Task: estimate the PBEsol result for Ag2GeTe3 [Cmc2_1, orthorhombic] ((100) plane strained biaxially by -4.5%).
Answer: calculated band gap 0.00 eV
In experiments on unstrained Ag2GeTe3 (phase not stated), the band gap is 0.25 eV (existence of the compound disputed).

Q: What does TPSSh give for Al2GaInN3P [Imm2, orthorhombic]?
A: The calculated band gap is 0.33 eV.

Q: What does rev-vdW-DF2 give for ordered Al0.25Ga0.75Te0.25Se0.25S0.5 [P1, triclinic] (ordered, space group P1, 0% unlike pairs) (remark: doubtful: it relaxed to a cell whose proportions differ from the given one's by over 8%)?
A: The calculated band gap is 0.84 eV.

Task: estimate the HSE06 result for Fe2O5Tl6 [Cm, monoclinic] (same cell size and shape as K6Fe2O5).
Answer: calculated band gap 0.96 eV

Q: What does DD-r²SCANH give for BaSr2MgSb2O [I4mm]?
A: The calculated band gap is 1.66 eV.

Q: What does HSE06 give for NaAlO2 [P63/mmc]?
A: The calculated band gap is 3.23 eV.

Q: What does LDA give for Co2Ru3 [I4/mmm, tetragonal]?
A: The calculated band gap is 0.00 eV.

Q: What does rMS-RPBEl give for C5MoSi2Ta2 [P3m1, trigonal] (ordered, space group P3m1, 0% unlike pairs)?
A: The calculated band gap is 0.00 eV.

Q: What does HSE06 give for NSiTi2 [R-3m, rhombohedral]?
A: The calculated band gap is 0.00 eV.

Task: estimate the HSE06 result for ordered Cd0.5Hg0.5S0.5Se0.5 [P3m1, trigonal] (under biaxial strain of -2.4% in the (0001) plane, other dimensions fixed).
Answer: calculated band gap 0.80 eV

Task: estimate the r2SCAN result for CoIn2Ni3 [Cm, monoclinic].
Answer: calculated band gap 0.00 eV

Q: What does r2SCAN give for GeLa2MgO6 [R-3, rhombohedral]?
A: The calculated band gap is 4.92 eV.